Computed values

crystal	symmetry	case	theory	longest distance from N to its first shell of neighbours [Å]	change in volume [%]
AgC4N3	Ima2	at 2 GPa	rev-vdW-DF2	1.171	-8.236